Calculated properties

crystal & space group & method & result \\
\hline
Ca$_{3}$La$_{2}$N$_{4}$ & P$\bar{1}$ & r2SCAN & average volume per atom 19 Å³/atom \\
BiTi$_{2}$O$_{6}$ & P$\bar{6}$2m & r2SCAN+rVV10 & max. atomic moment 0.15 μ_B; magnetization 0.09 T; magnitude of the spin polarisation P at the Fermi energy 82 %; energetic preference for ferromagnetism over the lowest-lying alternative ordering 8 meV per magnetic atom \\